First-principles data

- a-In-Zn-O (cation ratio In:Zn = 1:1), Zn atom (bonded to 4 O; 3.62 Å from the defect) at interstitial H (charge -1; as H on metal; nearest metals In at 1.8 Å, In at 2.0 Å, In at 2.9 Å, In at 2.9 Å and In at 3.0 Å): r2SCAN (remark: not checked against measurements; a learned potential made the glass; usually not the lowest form at this charge; without the cell's charged background, about 0.2 eV higher per unit of positive charge; with the core hole its sign may differ) initial-state ΔBE(Zn 1s) vs. the Zn mean in the defect-free film -0.02 eV, initial-state contribution to the Zn 1s binding energy shift, referenced to the same atom with no defect present 0.00 eV
- Pd2As (Cmc2_1), after r2SCAN structural relaxation, unit cell with a < c < b: r2SCAN with spin–orbit coupling specific Sharvin conductance, (111) plane 0.293 ×10¹⁵ S/m²
- (110) surface of NiF2, reaction NiCl* + F* + SiCl4(g) → NiCl2* + SiFCl3(g) at a top Ni atom (originally bonded to 5 F), 1.20 nm² slab cell: rev-vdW-DF2//r2SCAN+rVV10 (remark: not checked against measurements; a state may be metastable; its electronic state is in doubt) reaction energy ΔE for taking up the ligand -0.68 eV
- gaseous AsBr, name: arsenic monobromide: r2SCAN-D4//ωB97X-D3(BJ) (remark: not checked against measurements) ionization energy without geometry relaxation 8.91 eV, adiabatic IE 8.83 eV, vertical electron affinity EA_v 1.19 eV, electron affinity E(optimized neutral) − E(optimized anion) 1.31 eV, vertical detachment energy of the anion 1.40 eV
- amorphous In-Ga-Zn-O (In:Ga:Zn = 1:2:1), 13 non-hydroxyl O atoms (those within 4 Å of the defect) at interstitial H (charge +1; as a hydroxyl; nearest metals In at 2.7 Å, Ga at 2.9 Å, In at 2.9 Å, Ga at 3.2 Å and Ga at 3.3 Å): r2SCAN (remark: not checked against measurements; a learned potential made the glass; includes a lasting rearrangement of the glass; without the cell's charged background, about 0.2 eV higher per unit of positive charge) mean O 1s binding energy shift in the initial-state approximation, relative to the same atoms without the defect -0.02 eV
- pristine W(110), reaction HfCp(OMe)3 → C8H13HfO3* + H* (by C-H scission; HfCp(OMe)3 = (cyclopentadienyl)trimethoxohafnium) at a full inhibitor layer of aniline (bound by aniline → C6H6N* + ½ H2; 2.0 per nm²), surface cell area 1.48 nm², p = 10 Pa: transition-state theory on rev-vdW-DF2//r2SCAN+rVV10 (remark: not checked against measurements; assumes that the H is carried off; with estimated vibrations) base-10 logarithm of the per-site net rate in s⁻¹ at 150 °C, assuming no competing reactions -1.5, base-10 logarithm of the per-site net rate in s⁻¹ at 250 °C, assuming no competing reactions -2.6, base-10 logarithm of the per-site net rate in s⁻¹ at 350 °C, assuming no competing reactions -3.4
- an extra N atom in amorphous Ta2N, mean over cells, most stable site half filled in equilibrium with ideal N2 gas: RPBE on rescaled r2SCAN geometries (remark: not checked against measurements; a learned potential made the glass) decimal logarithm of the gas-phase pressure in bar at 25 °C -50.3, decimal logarithm of the gas-phase pressure in bar at 100 °C -38.3, decimal logarithm of the gas-phase pressure in bar at 400 °C -17.2
- *CH2CHCC → *CHCHCC + *H on the Al/Co-terminated CoAl(110) facet: harmonic transition-state theory on rev-vdW-DF2 (remark: this method missed its lab check on barriers) log10 k_fwd (s⁻¹) at 200 °C 11.9, log10 k_fwd (s⁻¹) at 300 °C 12.1, log10 k_fwd (s⁻¹) at 400 °C 12.3, log₁₀(k_−1/s⁻¹), reverse step, per site with θ = 1 for each reacting adsorbate, T = 300 °C 7.4
- Mo(110), with half a layer of O in threefold hollows (2×1), after adsorbing 7.2 F per nm², removal of one surface atom as MoOF4(g), 1.12 nm² cell: RPBE//r2SCAN+rVV10 (remark: not checked against measurements; a rebuilt layer, which a real surface needn't reach; an upper bound) ΔE_removal at the most favorable site found, with any ligands drawn from the surface 2.63 eV
- reaction Ru(PhEt)(chd)* → Ru(chd)* + PhEt* on Ru(0001) precovered with 7.5 NH per nm², 1.59 nm² cell, PhEt: ethylbenzene, chd: 1,3-cyclohexadiene: harmonic transition-state theory on r2SCAN+rVV10//rev-vdW-DF2 (remark: the same calculation in rev-vdW-DF2 missed its lab check on clean surfaces' barriers; DFT didn't follow the whole path; may be too fast, as any rise to the separated fragments isn't counted) log10 k_fwd (s⁻¹) at 200 °C -2.5, log10 k_fwd (s⁻¹) at 300 °C 0.1, log10 k_fwd (s⁻¹) at 400 °C 1.9, log10 of the probability of reaction per impinging gas molecule at 300 °C, provided the layer does not block it -7.9
- bare Ir(111), C atom (bonded to H and 2 C, and to Ir of the surface; one of 5 alike) of intact adsorbed aniline, coverage 0.98 per nm²: PBEsol ΔSCF on r2SCAN+rVV10 geometries (remark: its lab check passed, but had no case like this) binding energy of the C 1s photoemission line (zero at the Fermi level, calibrated using one measured line) 284.50 eV
- hydrolysis of the Si-Si bond in Si(SiH3)2(OH)-SiH3 (a cluster model of silicon) in aqueous solution, neat H₂O, associative path, 4 added explicit H₂O: LC-ωPBE-D3(BJ)/SMD//B3LYP-D4 (remark: this method missed its lab check; in ωB97M-V/SMD it lies below a neighboring minimum, so is no barrier from that side) free energy of the hydrogen-transfer transition state TS2 with respect to the isolated reactants at 25 °C 104.6 kJ mol⁻¹, G_rel of the 4th TS (2 hydrogen transfers, 25 °C, zero at separated reactants) 104.4 kJ mol⁻¹
- freestanding HfO2 membrane with (001) faces and 2 cation layers, derived from the centrosymmetric Pbcn polymorph, hkl relative to a 4.9 Å × 5.7 Å × 5.2 Å cell, unpassivated: one-shot HSE06 on r2SCAN+rVV10 orbitals and geometries (remark: not checked against measurements; the film left that phase as it relaxed, and what it became depends on the search; the k-mesh can miss a band edge) average ionization potential of the two surfaces 7.86 eV, E_vac − E_CBM averaged over both faces 2.07 eV, calculated band gap (counting any surface states) 5.78 eV
- slab model of the orthorhombic Pca21 ZrO2 (011) surface (free-standing, 8 cation layers), polar axis [001], positive face: F⁻ added, negative face: O → F, 2 each per 38 Å²: r2SCAN+rVV10 (remark: not checked against measurements; it may have no barrier to the lower form; only metastable) average bond length in cation layer 7 from the positive polar surface 2.136 Å, average bond length in cation layer 8 from the positive polar surface 2.052 Å
- uncoated Cu2O(111) substrate, ordered monolayer of the carboxylic acid C3H6O2 (R-COOH → RCOO* + H*, R = ethyl, H* on a surface anion), grafting density 3.23 molecules/nm², 1 per simulation cell: rev-vdW-DF2 (remark: not checked against measurements; a non-stoichiometric surface may be more stable; protons moved, so the layer isn't quite the equation's product; includes a rearrangement of the surface) ΔE_rxn per molecule (vs uncoated surface + gas, negative if favourable) -1.68 eV, monolayer formation energy per unit area from the uncoated surface and the gas (negative if favourable) -5.4 eV/nm²
- 4H-SiC/SiO2 heterostructure formed on the polar faces (model no. 3), C atom (bonded to 4 Si at 1.88 to 2.02 Å; 2.0 Å from the defect's centre; 1.2 Å into the 4H-SiC from the interface at the Si face (0001) of 4H-SiC) at a Si dangling bond (backed by three C) (charge -1; 0.4 Å into the 4H-SiC from the interface at the Si face (0001) of 4H-SiC) in a stack: PBEsol ΔSCF on HSE06 geometries (remark: atoms' shifts narrowly missed their lab check; one small model of the interface) C 1s XPS peak shift toward higher binding energy relative to the mean line inside defect-free 4H-SiC -0.51 eV, initial-state C 1s CLS vs. the mean line of the defect-free 4H-SiC interior -0.44 eV, core-hole relaxation contribution to the C 1s chemical shift vs. the defect-free 4H-SiC interior average -0.07 eV